DFT results

dmap adsorbed on Ni(111), dmap: 1-dimethylamino-2-propoxide
functional: rev-vdW-DF2
q_ads (Bader): -0.46 e
work function shift on adsorption at 1 adsorbate per 0.85 nm²: -1.69 eV
harmonic ν_max of the adsorbate: 3016 cm⁻¹

SiMe3(NEt2) adsorbed on α-cristobalite SiO2(101) with 2.4 OSiMe3 and 2.4 OH per nm², adsorbed without dissociation, 0.61/nm²
functional: r²SCAN+rVV10
remark: one of several forms of this termination
adsorbate net charge from Bader analysis: 0.01 e
vacuum energy level shift on adsorption: 0.06 eV

SiH3(NMe2) adsorbed on fluorinated bixbyite In2O3(111), with 3.4 bridging F per nm², adsorbed without dissociation, 0.56/nm²
functional: r²SCAN+rVV10
remark: at best metastable, as a reacted form is lower in r2SCAN+rVV10; a bond of the surface opens
adsorbate net charge from Bader analysis: 0.17 e
vacuum energy level shift on adsorption: -0.48 eV

BI2 adsorbate on Cu(111)
functional: rev-vdW-DF2
remark: some starts fell apart, so it may be short-lived
q_ads (Bader): -0.24 e
work function shift on adsorption at 1 adsorbate per 0.9 nm²: -0.35 eV
harmonic ν_max of the adsorbate: 530 cm⁻¹

CoCl on the Co/Si-terminated CoSi(100) surface at an initial Si adatom coverage of 15.4 nm⁻², cell cross-section 1.56 nm^2
functional: rev-vdW-DF2
remark: the surface itself rearranges; the layer rearranges into a higher form than its reference, and a lower one may exist; an adsorbed state may be short-lived; the layer is metastable
q_ads (Bader): -1.00 e
ΔΦ (after minus before adsorption): 0.17 eV
harmonic ν_max of the adsorbate: 239 cm⁻¹

Sc(Me-amd) adsorbed on Al/Sc-terminated Al3Sc(111), Me-amd: N,N'-dimethylacetamidinate
functional: rev-vdW-DF2
q_ads (Bader): 0.85 e
work function shift on adsorption at 1 adsorbate per 1.16 nm²: -0.96 eV
harmonic ν_max of the adsorbate: 3055 cm⁻¹

ZrCp adsorbed on Si-terminated ZrSi2(021) (axes c < a < b)
functional: rev-vdW-DF2
q_ads (Bader): 0.92 e
work function shift on adsorption at 1 adsorbate per 0.92 nm²: -0.56 eV
harmonic ν_max of the adsorbate: 3153 cm⁻¹

AlClI3 adsorbed on Al/Ni-terminated NiAl(110)
functional: rev-vdW-DF2
remark: an adsorbate has partly split
q_ads (Bader): -0.45 e
work function shift on adsorption at 1 adsorbate per 0.94 nm²: 0.05 eV
harmonic ν_max of the adsorbate: 476 cm⁻¹

MoO2(acac) on Mo(110), acac: acetylacetonate
functional: rev-vdW-DF2
q_ads (Bader): -2.63 e
work function shift on adsorption at 1 adsorbate per 1.75 nm²: -0.68 eV
harmonic ν_max of the adsorbate: 3071 cm⁻¹

SiMe3(OH) adsorbed on bare Ir(111), coverage 0.98 per nm², intact
functional: r²SCAN+rVV10
adsorbate net charge from Bader analysis: 0.07 e
change in surface work function due to the adsorbate: -1.22 eV

MoCl5 adsorbed on hydroxylated anatase TiO2(001), with 4.7 terminal OH per nm², coverage 0.78 per nm², intact
functional: r²SCAN+rVV10
remark: the real surface's reconstruction is left out
adsorbate net charge from Bader analysis: -0.11 e
vacuum energy level shift on adsorption: 0.34 eV
magnitude of the net Hirshfeld spin moment on the adsorbate: 0.98 μB

CH2CNCH2 adspecies on the Si termination of NiSi2(111)
functional: rev-vdW-DF2
q_ads (Bader): -1.29 e
work function shift on adsorption at 1 adsorbate per 1.15 nm²: -0.07 eV
harmonic ν_max of the adsorbate: 3008 cm⁻¹